DFT results

## RbK2ReO4 (space group I-4), +1.6% biaxial strain in the (001) plane
DFT (PBEsol) results
lowest optical phonon frequency at Γ (imaginary shown as negative): 80.30 cm⁻¹

## zirconium trialuminide (space group Pm-3m), under 12 GPa
DFT (PBEsol) results
density of states within about 0.2 eV of the Fermi energy: 0.409 states/eV per atom
mean carrier speed at the Fermi energy: 7.791 10⁵ m/s

## Ca2RbCl5 (space group Immm), under 6 GPa
DFT (PBEsol) results
ε(0): 6.5

## L21 GaNi2V
DFT-LDA results
theoretical bandgap: 0.00 eV

## GaAuYMg (space group F-43m)
TM results
remark: doubtful
density of states within about 0.2 eV of the Fermi energy: 0.333 states/eV per atom
mean carrier speed at the Fermi energy: 8.237 10⁵ m/s

## KYRuH6 (space group F-43m)
r2SCAN meta-GGA results
CBM effective mass: 0.75 m_e

## Zn2Ba3O5 (space group Immm)
DFT (PBEsol) results
Debye temperature from elastic wave velocities: 324.6 K

## AgLi2PSe4 (space group I-42m)
SevenNet-0 (machine-learned potential) results
Voigt–Reuss–Hill shear modulus: 6.66 GPa
E_VRH: 18.42 GPa
elastic stiffness c11: 38.22 GPa
elastic stiffness c12: 27.04 GPa
elastic stiffness c13: 21.89 GPa
elastic stiffness c33: 26.19 GPa

## TaAsO5 (space group P4/nmm), ε_[110] = -2.4%, uniaxial
DFT (PBEsol) results
ε(0): 16.5

## NiHfP (space group P-6m2), (0001) in-plane biaxial strain of +2.4%, no out-of-plane cell relaxation
PET-OMAD-S (machine-learned potential) results
E_strain: 22.49 meV/atom
mean in-plane normal stress in the tension-positive convention: 10.30 GPa

## Al3Ni2Y (space group P6/mmm)
r2SCAN meta-GGA results
volume per atom: 15.7 Å^3/atom

## Mg2NbPd3 (space group P4/mmm), +2% biaxial strain in the (100) plane
DFT (PBEsol) results
remark: doubtful
E_strain: 9.318 meV/atom